gas-phase dissociative electron attachment e⁻ + SnMe3I → SnMe3⁻ + I / CCSD(T)//ωB97X-D3(BJ) (remark: not checked against measurements) / 0 K thermochemical threshold energy 1.41 eV
H⁻ + Fe channel in DEA to gaseous FeH / B2GP-PLYP-D3(BJ)//ωB97X-D3(BJ) (remark: not checked against measurements; spin-contaminated) / 0 K thermochemical threshold energy 1.01 eV
gas-phase dissociative electron attachment e⁻ + Et2S2 → CH3CH2S⁻ + CH3CH2S, parent molecule: diethyl disulfide / ωB97M-V//ωB97X-D3(BJ) (remark: not checked against measurements) / 0 K thermochemical threshold energy 0.90 eV
the gas-phase dissociative ionization e⁻ + CrOF4 → CrOF3⁺ + F + 2 e⁻ / ωB97M-V//ωB97X-D3(BJ) (remark: not checked against measurements) / 0 K thermochemical threshold energy 12.92 eV